Calculated properties

Crystal  Space group  System  Functional  Remark  Result  experimental value
Zr$_{2}$TiBi$_{3}$  P6$_{3}$/mmc, No. 194  -  r²SCAN  -  volume 26.1 Å³/atom  -
CdSiAs$_{2}$  P$\bar{4}$m2, No. 115  -  r²SCAN  -  magnetization M 0.00 μB/atom  -
CuF$_{4}$  Cmce, No. 64  -  r²SCAN  -  volume 11.6 Å³/atom  -
CsLi$_{5}$S$_{3}$  P4/mmm, No. 123  -  r²SCAN  -  crystallographic density D$_{x}$ 2.52 g cm⁻³; decomposition energy (negative if stable) 49 meV/atom; atomisation energy per atom 3.36 eV/atom  -
Ag3Ni2F7  C2/m  start: HSE06  G0W0 from HSE06  -  E$_{g}$ (G0W0/HSE06) 4.30 eV; minimum spin-conserving direct band gap (HSE06+G0W0) 4.40 eV; CBM exchange splitting (G0W0, HSE06 starting point) 0.05 eV; energy separation between spin-up and spin-down valence band maxima from one-shot GW on HSE06 0.00 eV  -
Cs$_{2}$LiCrI$_{6}$  P$\bar{3}$m1, No. 164  -  r2SCAN+rVV10  -  largest atom-resolved magnetic moment 3.08 μB; saturation magnetization 0.00 T; lowest energy among non-FM spin configurations, referenced to FM -4 meV per magnetic atom  -
Rb2KTlF6  Fm-3m  -  HSE  -  calculated bandgap energy 5.78 eV  -
GdYGa$_{2}$Al$_{2}$  P$\bar{6}$m2, No. 187  -  r²SCAN  -  magnetization M 0.00 μB/atom  -
KSiON  Pca2$_{1}$, No. 29  -  r²SCAN  -  volume 13.5 Å³/atom  -
SrAlSbTe4  Pnma  -  r²SCAN  -  calculated min. direct gap 1.58 eV  -
Mn$_{2}$TeO$_{6}$  P2$_{1}$2$_{1}$2, No. 18  -  r2SCAN+U  -  crystallographic density D$_{x}$ 5.64 g cm⁻³; decomposition energy (negative if stable) 20 meV/atom  Mn2TeO6 (trirutile, P42/mnm): density = 5.69 g/cm³ (powder, 293 K, pycnometry)
orthorhombic LaTaO$_{4}$  -  -  DD-r2SCANH with spin-orbit coupling  -  calculated bandgap energy 5.75 eV  -
Be2HBO3F2  P1  -  HSE  -  calculated min. direct gap 9.02 eV; crystallographic density D$_{x}$ 2.67 g cm⁻³; decomposition energy (negative if stable) 102 meV/atom  -
Tm$_{2}$Pd$_{4}$SnSb  R$\bar{3}$m, No. 166  -  GGA-PBE  4f levels left out  calculated bandgap energy 0.00 eV  -
TiFeNi$_{2}$  P4/mmm, No. 123  -  r²SCAN  -  magnetization M 0.47 μB/atom  -
Al$_{3}$BN$_{4}$  Pmn2$_{1}$, No. 31  -  HSE  -  calculated bandgap energy 5.79 eV  -
Rb$_{2}$U$_{2}$O$_{7}$  C2/m, No. 12  -  r²SCAN  -  magnetization M 0.00 μB/atom  -
Ge5As2Te  C2/m  -  r2SCAN+rVV10  -  relative mass taken up as O$_{2}$ in the first step 10.0 %  -
YNiIn2  Cmcm  -  r²SCAN  -  E$_{form}$ -0.54 eV/atom  -
LiBe$_{2}$(BO$_{3}$)F$_{2}$  R32, No. 155  -  r²SCAN  -  E$_{form}$ -2.91 eV/atom  -
Y$_{2}$NiFeO$_{6}$  P2$_{1}$/c, No. 14  -  r²SCAN  -  crystallographic density D$_{x}$ 5.93 g cm⁻³; atomisation energy per atom 6.12 eV/atom  -
MnIrSi  Pnma, No. 62  -  r2SCAN, by a search for non-collinear orders  -  net magnetisation with non-collinear spins allowed 0.00 μB per formula unit  -
RhPb$_{2}$  I4/mcm, No. 140  -  r²SCAN  -  crystallographic density D$_{x}$ 12.92 g cm⁻³; decomposition energy (negative if stable) 9 meV/atom; atomisation energy per atom 3.80 eV/atom; electronic DOS g(E$_{F}$) 0.49 per eV per atom  -
FeAuF$_{4}$  Pmna, No. 53  -  r2SCAN with spin-orbit coupling in second variation  -  orbital magnetic moment of the most magnetic atom (r2SCAN) 0.015 μB  -
GdRh  Pm-3m  -  r²SCAN  -  elastic shear modulus 33 GPa; Young's modulus 89 GPa  -
ThCrH$_{8}$  Amm2, No. 38  -  GGA-PBE  -  volume 7.4 Å³/atom  -
RbInP$_{2}$O$_{7}$  P2$_{1}$/c, No. 14  -  r²SCAN  -  E$_{form}$ -2.39 eV/atom  -
Ba$_{3}$Si$_{2}$B$_{6}$O$_{16}$  P$\bar{1}$, No. 2  -  HSE06 with spin-orbit coupling  -  calculated bandgap energy 7.37 eV  -
ordered MgSe$_{0.2}$S$_{0.8}$  R3m, No. 160  -  r2SCANh  -  magnetization M 0.00 μB/atom  -
AgHSe  Ama2, No. 40  -  HSE  -  calculated min. direct gap 1.29 eV  -
RbBaAlF$_{6}$  P3m1, No. 156  -  r2SCAN+rVV10  -  magnetization M 0.00 μB/atom  -
KCuMn$_{2}$O$_{6}$  C2/m, No. 12  element: Cu  PBEsol+U+V (U and V by linear response)  -  PBEsol+U+V max. site moment 2.87 μB  -